Calculated properties

compound	symmetry	functional	calculated electronic band gap [eV]
Rb3AgCu2Cl8	P-3m1, trigonal	HSE	1.03